formula, space group, system, functional, remark, result
Mg₂Y, I4₁/amd, -, PBEsol, -, bulk modulus B 40 GPa
Hf₃Se₈Ta, P2/m, -, r2SCAN+D3(BJ), -, average volume per atom 24.3 Å3/atom
CoFeNi₄, Pm, -, r²SCAN, -, net spin moment 1.26 μB/atom
BaIrIn4, Pmma, "Pb substituting for In (next to 2 Ir), 1 in 16", r²SCAN, -, energy of substitution 0.71 eV
ordered GaP₀.₅Sb₀.₅, I4̄2d, "(110) face, 4.1 Å film", HISS, -, EA 3.51 eV
CuGa₂Sc₂, P4/mbm, "neutral missing Cu atom, 30-atom cell", r2SCAN+SOC, -, "near-Fermi-level density of states (DOS, window half-width ≈ 0.4 eV) 0.594 states/eV per atom"
ordered MgZr₀.₅Ti₀.₅, P4mm, -, PET-OMAD-S (machine-learned potential), -, C11 113.2 GPa; C12 3.35 GPa; C13 41.59 GPa; C33 71.41 GPa; C44 46.57 GPa
Mg₄PtSi₂, R3̄m, "(112̄0) face, 8.8 Å film", optB88-vdW, -, vacuum work function 3.70 eV
Cr2Co, I4/mmm, "Al substituting for Co, 1 in 9", PET-OMat-S (machine-learned potential), -, energy of substitution 0.02 eV
Au₂Cu₃InSn₆, P3̄m1, "neutral missing Cu atom (next to 2 Au and 6 Sn), 36-atom cell", r2SCAN+SOC, -, "near-Fermi-level density of states (DOS, window half-width ≈ 0.4 eV) 0.377 states/eV per atom"
ordered Mg₀.₅Cd₀.₅Se₀.₅Te₀.₅, R3m, "(112̄0) face, 4.4 Å film", r²SCAN, -, ionisation energy 6.12 eV
In2GaS4, P21/m, -, LDA, -, "near-Fermi-level density of states (DOS, window half-width ≈ 0.4 eV) 0.207 states/eV per atom"
L12 Al₃Zr, -, "(111) face, 9.4 Å film", r²SCAN, -, "near-Fermi-level density of states (DOS, window half-width ≈ 0.2 eV) 0.320 states/eV per atom"
B₂CNi₂Yb, I4/mmm, "substitutional Fe impurity at the Ni site, 10% Fe", HLE17, -, "near-Fermi-level density of states (DOS, window half-width ≈ 0.4 eV) 0.227 states/eV per atom"
C₃MoSi₃Ti₈, Cmcm, far pair, WC, -, "near-Fermi-level density of states (DOS, window half-width ≈ 0.4 eV) 0.577 states/eV per atom"
rock salt CdS, Fm3̄m, "substitutional Pd impurity at the Cd site, 1 in 27", BLYP, doubtful: it includes the strain energy of another functional's geometry, energy of substitution 0.75 eV
Sc5In3N8, Amm2, "neutral Sc vacancy (site 3 of 3), 32-atom cell", r2SCAN0, "doubtful: the cells may be in different spin or electronic states, so their differences needn't come from the stated change", theoretical maximum bandgap in the neighbourhood of the Fermi energy 2.297 eV; total spin magnetic moment of the cell 1 μ_B; largest local spin magnetic moment μ_spin 0.357 μ_B
C₇Hf₅NbTi, Cm, "neutral missing Hf atom (site 5 of 5), 42-atom cell, from the pure elements", r²SCAN, -, energy of formation 9.96 eV
NaNi₁₁Pt₄, P4/mmm, middle pair, r²SCAN, -, "near-Fermi-level density of states (DOS, window half-width ≈ 0.4 eV) 1.017 states/eV per atom; spin polarization around the Fermi energy -70.45 %; total spin magnetic moment of the cell 21.15 μ_B; largest local spin magnetic moment μ_spin 1.021 μ_B; pair binding energy (negative = bound) -0.254 eV"
Te₂Zr, P6₃mc, -, LDA, -, "near-Fermi-level density of states (DOS, window half-width ≈ 0.2 eV) 0.345 states/eV per atom"
BaFe₂H₆, P6/mmm, "(101̄1) face, 9.2 Å film", r2SCAN+rVV10, -, "near-Fermi-level density of states (DOS, window half-width ≈ 0.2 eV) 0.131 states/eV per atom; spin polarization around the Fermi energy -1.72 %; largest local spin magnetic moment μ_spin 2.670 μ_B"
NbPdCu4, F-43m, "neutral Pd vacancy, 24-atom cell", PBEsol, -, "near-Fermi-level density of states (DOS, window half-width ≈ 0.4 eV) 0.590 states/eV per atom"
HfMgSb, Fmmm, -, HSE06, -, theoretical bandgap energy 0.00 eV
ordered Pb₂SnS₁.₅Te₁.₅, P3m1, "substitutional Li impurity at the Sn site (next to 3 S and 3 Te), 1 in 6", r2SCAN+rVV10, -, energy of substitution -1.25 eV